DFT results

rock-salt InN in Fm-3m by GGA-PBE (remark: doubtful: the gap is so narrow that the bands may be crossed or inverted) -> theoretical smallest direct gap 0.883 eV; vs measured: InN (P63mc): band gap 0.7 eV (300 K, direct)
NbWS4 in Cm, sheet, 2 layers by PBE+D3(BJ) -> mean distance to the nearest neighbour 2.419 Å, height between the outermost atoms 9.076 Å, mean spacing of the layers 5.919 Å
FeCdBr$_4$ in C2/m, #12 by LDA -> net moment 0.67 μB/atom
W$_2$SSe$_3$ in C2/m, #12, 2D form, thickness 1 layer by HSE06@PBE -> theoretical smallest direct gap 2.175 eV
3R-MoS$_2$, 2D form, 4 ML by PBE+D3(BJ) (remark: doubtful) -> electron affinity 4.17 eV; vs measured: MoS2 (P63/mmc): electron affinity 4 eV
RbAu in Pm-3m, Hg substituting for Au, 1 in 16 by RPBE (remark: doubtful: it includes the strain energy of another functional's geometry) -> substitution energy -0.20 eV
Zn$_2$SSe(11$\bar{2}$0) surface in R3m, #160, 5.8 Å thick by GGA-PBEsol -> theoretical band gap 2.10 eV
Ru$_3$Al$_2$Sc in P$\bar{3}$m1, #164 by LAK (remark: doubtful: it includes the strain energy of another functional's geometry) -> energy of mixing from ScRu and AlRu in the Pm-3m structure 10.00 meV/atom